{"formula": "a-InGaZnO (In:Ga:Zn = 1:1:2)", "case": "Zn atom (bonded to 4 O at 1.87 to 2.01 Å), sample 7, generated by quenching, no defect introduced", "xc": "r²SCAN with semicore states", "remark": "such values missed their lab check; a learned potential made the glass", "⁶⁷Zn C_Q [MHz]": -23.4}
{"formula": "amorphous Ga-Zn-O with Ga:Zn = 2:1", "case": "Zn atom (bonded to 3 O and 1 H; to 4 O without the defect; 1.90 Å from the defect) at an O vacancy with one H 4.1 Å away (charge -1; as H on metal; the missing O was bonded to 2 Ga and 1 Zn; the metals nearest to the vacant site are Zn at 1.3 Å, Ga at 1.4 Å, Ga at 2.5 Å, Ga at 3.3 Å and Ga at 3.7 Å)", "xc": "r²SCAN", "remark": "such values missed their lab check; a learned potential made the glass; metals trap two of the electrons; includes a lasting rearrangement of the glass", "⁶⁷Zn C_Q [MHz]": 37.4, "EFG asymmetry parameter η": 0.20}
{"formula": "amorphous Ga-Zn oxide (Ga:Zn = 5:1)", "case": "Zn atom (bonded to 4 O; 3.10 Å from the defect) at an O vacancy with two H 2.7 and 4.2 Å away (charge +2; as one H on metal and a hydroxyl; the missing O was bonded to 3 Ga; the metals nearest to the vacant site are Ga at 2.0 Å, Ga at 2.1 Å, Ga at 2.4 Å, Ga at 2.8 Å and Ga at 3.4 Å)", "xc": "LAK on r²SCAN geometries", "remark": "such values missed their lab check; a learned potential made the glass", "⁶⁷Zn C_Q [MHz]": -12.2}
{"formula": "amorphous In-Zn-O with In:Zn = 1:2", "case": "Zn atom (bonded to 4 O at 1.92 to 2.07 Å) (the lower in coupling of 2 such), sample 4, generated by quenching, no defect introduced", "xc": "LAK on r²SCAN geometries", "remark": "such values missed their lab check; a learned potential made the glass", "⁶⁷Zn C_Q [MHz]": -22.6}
{"formula": "amorphous Ga-Zn-O with Ga:Zn = 1:2", "case": "Zn atom (bonded to 4 O at 1.94 to 2.11 Å), sample 7, generated by quenching, no defect introduced", "xc": "LAK on r²SCAN geometries", "remark": "such values missed their lab check; a learned potential made the glass", "⁶⁷Zn C_Q [MHz]": 31.2}
{"formula": "a-InGaZnO (In:Ga:Zn = 2:1:3)", "case": "Zn atom (bonded to 4 O; 3.71 Å from the defect) at interstitial H (charge -1; as H on metal; nearest metals Zn at 1.5 Å, Zn at 1.8 Å, Zn at 1.9 Å, Zn at 2.9 Å and Zn at 3.4 Å)", "xc": "HSE06 on r²SCAN geometries", "remark": "such values missed their lab check; a learned potential made the glass; usually not the lowest form at this charge; includes a lasting rearrangement of the glass", "⁶⁷Zn C_Q [MHz]": 10.3}
{"formula": "a-InGaZnO (In:Ga:Zn = 1:2:1)", "case": "Zn atom (bonded to 4 O and 1 H; to 6 O without the defect; 2.05 Å from the defect) at an O vacancy holding two H (charge 0; as two H on metals; the missing O was bonded to 2 Ga and 1 Zn; nearest metals Ga at 1.7 Å, Zn at 2.6 Å, Ga at 2.6 Å, Ga at 3.1 Å and Ga at 3.1 Å)", "xc": "r²SCAN", "remark": "such values missed their lab check; a learned potential made the glass; includes a lasting rearrangement of the glass", "⁶⁷Zn C_Q [MHz]": 18.6, "EFG asymmetry parameter η": 0.65}
{"formula": "amorphous Ga-Zn oxide (Ga:Zn = 1:1)", "case": "Zn atom (bonded to 4 O; 3.74 Å from the defect) at an O vacancy (charge 0; the missing O was bonded to 1 Ga and 2 Zn; nearest metals Zn at 1.4 Å, Ga at 1.7 Å, Zn at 1.9 Å, Ga at 3.1 Å and Ga at 3.4 Å)", "xc": "LAK on r²SCAN geometries", "remark": "such values missed their lab check; a learned potential made the glass", "⁶⁷Zn C_Q [MHz]": 39.1}
{"formula": "a-InGaZnO (In:Ga:Zn = 2:1:2)", "case": "Zn atom (bonded to 5 O; 3.25 Å from the defect) at an O vacancy holding two H (charge 0; as two H on metals; the missing O was bonded to 3 In and 1 Zn; nearest metals In at 2.0 Å, Zn at 2.1 Å, In at 2.2 Å, In at 2.3 Å and Zn at 3.6 Å)", "xc": "r²SCAN", "remark": "such values missed their lab check; a learned potential made the glass; the sign means little, as η is near 1", "⁶⁷Zn C_Q [MHz]": -16.0, "EFG asymmetry parameter η": 0.95}
{"formula": "amorphous In-Zn oxide (In:Zn = 1:5)", "case": "Zn atom (bonded to 4 O; 3.19 Å from the defect) at an O vacancy holding one H (charge +1; as H on metal; the missing O was bonded to 1 In and 3 Zn; nearest metals Zn at 2.0 Å, Zn at 2.2 Å, In at 2.6 Å, Zn at 2.7 Å and Zn at 3.2 Å)", "xc": "r²SCAN", "remark": "such values missed their lab check; a learned potential made the glass", "⁶⁷Zn C_Q [MHz]": 33.9, "EFG asymmetry parameter η": 0.37}
{"formula": "amorphous In-Zn oxide (In:Zn = 5:1)", "case": "Zn atom (bonded to 4 O; 2.57 Å from the defect) at interstitial H (charge -1; as a hydroxyl; nearest metals Zn at 2.6 Å, In at 2.6 Å, In at 2.7 Å, In at 2.8 Å and In at 2.8 Å)", "xc": "r²SCAN", "remark": "such values missed their lab check; a learned potential made the glass; it may ionize in a larger cell; metals trap two of the electrons, and in HSE06 such forms are almost never as stable as charge +1; includes a lasting rearrangement of the glass; the sign means little, as η is near 1", "⁶⁷Zn C_Q [MHz]": -24.4, "EFG asymmetry parameter η": 0.95}
{"formula": "amorphous Ga-Zn oxide (Ga:Zn = 1:5)", "case": "Zn atom (bonded to 3 O; to 4 O without the defect; 1.78 Å from the defect) at an O vacancy (charge 0; the missing O was bonded to 1 Ga and 2 Zn; nearest metals Ga at 1.5 Å, Zn at 1.5 Å, Zn at 1.8 Å, Ga at 3.1 Å and Zn at 3.2 Å)", "xc": "r²SCAN", "remark": "such values missed their lab check; a learned potential made the glass", "⁶⁷Zn C_Q [MHz]": 17.9, "EFG asymmetry parameter η": 0.61}